According to DFT (r2SCAN), HoB12 [Fm-3m] has a bulk modulus of 226 GPa.
According to HSE06+D3, KGaSe2 [I-4m2, #119] has a calculated smallest valence-to-conduction band separation at the same k-point of 2.36 eV, a calculated band gap in the presence of spin-orbit coupling of 2.10 eV, a volumetric mass density of 4.44 g/cm3 and a signed distance to the hull of all other phases (positive above) of 51 meV/atom.
At the r2SCAN+rVV10 level, Co4Sb9As3 [R3] shows a highest hole effective mass in any crystal direction of 0.13 m_0, a splitting between the top two valence bands at the VBM of 0.86 eV, a minimum energy spacing between the highest and second-highest valence bands near the band edge of 0.74 eV and a magnitude of the exchange splitting of the valence band edge of 0.00 eV.
According to r2SCAN+rVV10, CaHfS3 [Pnma, #62] has a calculated band-gap energy of 1.8 eV.